compound & symmetry & functional & result \\
\hline
C$_{11}$H$_{9}$Cl$_{2}$N$_{3}$O$_{4}$ & P$\bar{1}$ & r2SCAN+rVV10 & electron DOS mass m$_{de}$ 6.9 m0; effective density of states in the conduction band at room temperature 4.6e+20 cm⁻³; splitting between the lowest and second-lowest conduction bands 0.52 eV; m$_{h}$* 7.6 m0; m$_{dh}$* 7.1 m0; effective density of states at the valence band edge at room temperature 4.8e+20 cm⁻³ \\
V2O3 & C2/c & r2SCAN+U & electron DOS mass m$_{de}$ 3.9 m0; effective density of states in the conduction band at room temperature 2e+20 cm⁻³; separation between the lowest conduction band and the next one of the same spin 0.62 eV; m$_{h}$* 5.0 m0; m$_{dh}$* 10 m0; effective density of states at the valence band edge at room temperature 7.9e+20 cm⁻³ \\
K$_{2}$Yb$_{2}$BiP & P4mm & r2SCAN+rVV10 & electron DOS mass m$_{de}$ 0.79 m0; effective density of states in the conduction band at room temperature 1.7e+19 cm⁻³; splitting between the lowest and second-lowest conduction bands 0.35 eV; E(VB) − E(VB−1) 0.00 eV \\
ZnReF$_{6}$ & R$\bar{3}$ & r2SCAN & electron DOS mass m$_{de}$ 9.1 m0; effective density of states in the conduction band at room temperature 6.8e+20 cm⁻³; separation between the lowest conduction band and the next one of the same spin 0.03 eV; m$_{h}$* 32 m0; m$_{dh}$* 20 m0; effective density of states at the valence band edge at room temperature 2.2e+21 cm⁻³ \\
MgCrPaO$_{6}$ & C2 & r2SCAN & electron DOS mass m$_{de}$ 2.2 m0; effective density of states in the conduction band at room temperature 8.5e+19 cm⁻³; separation between the lowest conduction band and the next one of the same spin 0.17 eV; spin splitting between the conduction band edges 0.90 eV; m$_{h}$* 3.5 m0; m$_{dh}$* 3.5 m0 \\
Gd$_{3}$YAl$_{4}$O$_{12}$ & Pm & r2SCAN & electron DOS mass m$_{de}$ 38 m0; effective density of states in the conduction band at room temperature 5.9e+21 cm⁻³; separation between the lowest conduction band and the next one of the same spin 0.00 eV; spin splitting between the conduction band edges 0.03 eV; m$_{h}$* 3.3 m0; m$_{dh}$* 5.2 m0 \\
Rb$_{4}$V$_{3}$F$_{10}$ & I4/mmm & r2SCAN+U & electron DOS mass m$_{de}$ 0.65 m0; effective density of states in the conduction band at room temperature 1.3e+19 cm⁻³; separation between the lowest conduction band and the next one of the same spin 0.68 eV; splitting between the top valence band and the next same-spin band 0.00 eV \\
TiO & P1 & r2SCAN+U & electron DOS mass m$_{de}$ 1.1 m0; effective density of states in the conduction band at room temperature 3e+19 cm⁻³; separation between the lowest conduction band and the next one of the same spin 0.57 eV; spin splitting between the conduction band edges 0.23 eV; m$_{h}$* 3.7 m0; m$_{dh}$* 2.9 m0 \\
K2LuIO6 & Fm-3m & r2SCAN & electron DOS mass m$_{de}$ 0.42 m0; effective density of states in the conduction band at room temperature 6.7e+18 cm⁻³; splitting between the lowest and second-lowest conduction bands 3.76 eV; m$_{h}$* 2.9 m0; m$_{dh}$* 9.8 m0; effective density of states at the valence band edge at room temperature 7.7e+20 cm⁻³ \\
RbLaCu$_{2}$F$_{8}$ & I422 & r2SCAN & electron DOS mass m$_{de}$ 24 m0; effective density of states in the conduction band at room temperature 3e+21 cm⁻³; separation between the lowest conduction band and the next one of the same spin 0.00 eV; m$_{dh}$* 33 m0; effective density of states at the valence band edge at room temperature 4.7e+21 cm⁻³; splitting between the top valence band and the next same-spin band 0.00 eV \\
monoclinic Li3Dy2TmSe6 & C2/m & r2SCAN & electron DOS mass m$_{de}$ 1.2 m0; effective density of states in the conduction band at room temperature 3.1e+19 cm⁻³; splitting between the lowest and second-lowest conduction bands 0.57 eV; m$_{h}$* 0.77 m0; m$_{dh}$* 2.2 m0; effective density of states at the valence band edge at room temperature 8.1e+19 cm⁻³ \\
Cs$_{2}$HgGeCl$_{6}$ & Fm$\bar{3}$m & r2SCAN+rVV10 & electron DOS mass m$_{de}$ 0.63 m0; effective density of states in the conduction band at room temperature 1.3e+19 cm⁻³; splitting between the lowest and second-lowest conduction bands 3.82 eV; m$_{h}$* 0.49 m0; m$_{dh}$* 2.4 m0; effective density of states at the valence band edge at room temperature 9.4e+19 cm⁻³ \\